| Compound | Symmetry | System | Functional | Remark | Surface energy [J/m²] |
|---|---|---|---|---|---|
| Be10O7N2 | P3m1 | (11-21) surface | DFT (r2SCAN) | may be polar | 1.96 |
| Ba3 O2 Rb1 | Pmmn, no. 59 | (011) surface | DFT (r2SCAN) | - | 0.22 |
| Dy3 Ga2 Sn3 | P-62m, no. 189 | (11-21) surface | DFT (r2SCAN) | - | 0.96 |
| Hg1 Se2 | Pa-3, no. 205 | (110) surface | r2SCAN+rVV10 | - | 0.38 |